At the r²SCAN+rVV10 level, SiF4 adsorbate on hexagonal La2O3(0001) bearing 10.0 OH per nm² from hydroxylation (coverage 0.83 per nm², intact) (remark: one of several forms of this termination; the surface is metastable, as it has a lower form; a bond of the surface opens) shows a distortion energy of the surface on adsorption of 1.33 eV, a molecular deformation energy on adsorption of 3.79 eV, an adsorbate-surface interaction energy E_int at the adsorbed geometry of -7.67 eV, a non-local van der Waals contribution to the adsorption energy of -0.34 eV, a zero-point energy change upon adsorption (ΔZPE) of 0.02 eV and a highest adsorbate harmonic frequency of 938 1/cm.
According to r²SCAN+rVV10, NH3(ads) on bare α-phase Al2O3(0001) (coverage 0.73 per nm², intact) has a distortion energy of the surface on adsorption of 0.28 eV, a molecular deformation energy on adsorption of 0.01 eV, an adsorbate-surface interaction energy E_int at the adsorbed geometry of -2.12 eV, a non-local van der Waals contribution to the adsorption energy of -0.11 eV, a zero-point energy change upon adsorption (ΔZPE) of 0.12 eV and a highest adsorbate harmonic frequency of 3567 1/cm.
According to r²SCAN+rVV10, SiH2 adsorbed on bare TiN(100) (coverage 0.86 per nm², intact) has a distortion energy of the surface on adsorption of 0.26 eV, a molecular deformation energy on adsorption of 0.07 eV, an adsorbate-surface interaction energy E_int at the adsorbed geometry of -3.42 eV, a non-local van der Waals contribution to the adsorption energy of -0.23 eV, a zero-point energy change upon adsorption (ΔZPE) of 0.14 eV and a highest adsorbate harmonic frequency of 1640 1/cm.
According to r²SCAN+rVV10, Cu(111) with adsorbed SH and no other surface species or termination layer (coverage 1.14 per nm², intact) has a distortion energy of the surface on adsorption of 0.06 eV, a molecular deformation energy on adsorption of 0.00 eV, an adsorbate-surface interaction energy E_int at the adsorbed geometry of -2.97 eV, a non-local van der Waals contribution to the adsorption energy of -0.20 eV, a zero-point energy change upon adsorption (ΔZPE) of 0.07 eV and a highest adsorbate harmonic frequency of 2459 1/cm.
At the r²SCAN+rVV10 level, HCl on an AlN(10-10) slab terminated by one NH2 per top Al atom and one H per top N atom (coverage 1.08 per nm², intact) (remark: at best metastable, as a reacted form is lower in r2SCAN+rVV10) shows a distortion energy of the surface on adsorption of 0.00 eV, a molecular deformation energy on adsorption of 0.00 eV, an adsorbate-surface interaction energy E_int at the adsorbed geometry of -0.18 eV, a non-local van der Waals contribution to the adsorption energy of -0.10 eV, a zero-point energy change upon adsorption (ΔZPE) of 0.03 eV and a highest adsorbate harmonic frequency of 2925 1/cm.
According to r²SCAN+rVV10, SiH3(NiPr2) adsorbed on bare α-quartz SiO2(0001), closed by siloxane bridges (coverage 0.70 per nm², intact) has a distortion energy of the surface on adsorption of 0.00 eV, a molecular deformation energy on adsorption of 0.00 eV, an adsorbate-surface interaction energy E_int at the adsorbed geometry of -0.45 eV and a non-local van der Waals contribution to the adsorption energy of -0.35 eV.
According to r²SCAN+rVV10, RuCp2 adsorbed on hydroxylated β-Ga2O3(010), with 5.8 terminal OH and 5.8 bridging OH per nm² (coverage 0.73 per nm², intact) has a distortion energy of the surface on adsorption of 0.08 eV, a molecular deformation energy on adsorption of 0.02 eV, an adsorbate-surface interaction energy E_int at the adsorbed geometry of -1.02 eV and a non-local van der Waals contribution to the adsorption energy of -0.55 eV.
At the r²SCAN+rVV10 level, H2S on bare CoSi2(111) terminated by a Si-Co-Si trilayer (coverage 0.91 per nm², intact) (remark: at best metastable, as a reacted form is lower in r2SCAN+rVV10) shows a distortion energy of the surface on adsorption of 0.34 eV, a molecular deformation energy on adsorption of 0.01 eV, an adsorbate-surface interaction energy E_int at the adsorbed geometry of -1.18 eV, a non-local van der Waals contribution to the adsorption energy of -0.20 eV, a zero-point energy change upon adsorption (ΔZPE) of 0.10 eV and a highest adsorbate harmonic frequency of 2503 1/cm.
At the r²SCAN+rVV10 level, W(110) with adsorbed H2O and no other surface species or termination layer (coverage 0.88 per nm², intact) shows a distortion energy of the surface on adsorption of 0.08 eV, a molecular deformation energy on adsorption of 0.01 eV, an adsorbate-surface interaction energy E_int at the adsorbed geometry of -0.95 eV, a non-local van der Waals contribution to the adsorption energy of -0.15 eV, a zero-point energy change upon adsorption (ΔZPE) of 0.08 eV and a highest adsorbate harmonic frequency of 3753 1/cm.
At the r²SCAN+rVV10 level, Zr(NMe2)4 adsorbed on hydroxylated monoclinic HfO2(-111), with 2.3 terminal OH and 2.3 bridging OH per nm² (coverage 0.76 per nm², intact) (remark: at best metastable, as a reacted form is lower in r2SCAN+rVV10) shows a distortion energy of the surface on adsorption of 1.50 eV, a molecular deformation energy on adsorption of 2.84 eV, an adsorbate-surface interaction energy E_int at the adsorbed geometry of -7.54 eV and a non-local van der Waals contribution to the adsorption energy of -1.18 eV.
According to r²SCAN+rVV10, NEt3 adsorbed on bare Cu2O(111) (coverage 0.81 per nm², intact) has a distortion energy of the surface on adsorption of 0.69 eV, a molecular deformation energy on adsorption of 0.20 eV, an adsorbate-surface interaction energy E_int at the adsorbed geometry of -2.69 eV and a non-local van der Waals contribution to the adsorption energy of -0.56 eV.
At the r²SCAN+rVV10 level, Ru(EtCp)2 adsorbed on a free monolayer of WSe2 (coverage 0.66 per nm², intact) shows a distortion energy of the surface on adsorption of 0.00 eV, a molecular deformation energy on adsorption of 0.02 eV, an adsorbate-surface interaction energy E_int at the adsorbed geometry of -0.68 eV and a non-local van der Waals contribution to the adsorption energy of -0.57 eV.